First-principles data

According to DFT-PBEsol, Al3GaRh4La2 (space group P-4m2) (remark: without LO-TO splitting) has a highest-frequency Γ mode without LO–TO splitting of 344 cm-1.